DFT results

Formula	Functional	Remark	Static dielectric constant
a-Nb0.66Ti0.21Ta0.13O2.4	DFT (r2SCAN)	a learned potential made the glass	24.414
a-InSnGaOx (In:Sn:Ga = 41:35:24)	DFT (r2SCAN)	a learned potential made the glass	14.687
a-Ti0.72Al0.22Zr0.06O1.89	DFT (r2SCAN)	a learned potential made the glass	25.114
a-Hf0.78Mg0.22O1.78	DFT (r2SCAN)	a learned potential made the glass	17.479
amorphous silicon aluminum oxynitride (Si0.53Al0.47O0.706N0.706)	DFT (r2SCAN)	a learned potential made the glass	8.204
a-Si0.7P0.3O2.15	DFT (r2SCAN)	a learned potential made the glass	4.365
a-C-Si-N (39 at.% Si and 18 at.% N, balance C, 2.708 g/cm3)	DFT (r2SCAN)	a learned potential made the glass	11.720
a-Ta0.65Zr0.29La0.06O2.29	DFT (r2SCAN)	a learned potential made the glass	19.515
a-Te0.49Se0.26As0.25	r2SCAN+rVV10	a learned potential made the glass	28.2
a-Hf0.67La0.23Ba0.1O1.78	DFT (r2SCAN)	a learned potential made the glass	18.861
a-Al0.59Si0.26Zr0.15O1.71	DFT (r2SCAN)	a learned potential made the glass	8.727
amorphous In58Zn37Ga5 oxide	DFT (r2SCAN)	a learned potential made the glass	15.055
a-Hf0.59Al0.41O1.79	DFT (r2SCAN)	a learned potential made the glass	17.254
amorphous zirconium hafnium oxynitride (Zr0.72Hf0.28O1.556N0.296)	DFT (r2SCAN)	a learned potential made the glass	23.967
a-InGaSnOx (In:Ga:Sn = 64:21:15)	DFT (r2SCAN)	a learned potential made the glass	14.323
a-In0.58Sn0.28Mg0.14O1.57	DFT (r2SCAN)	a learned potential made the glass	16.319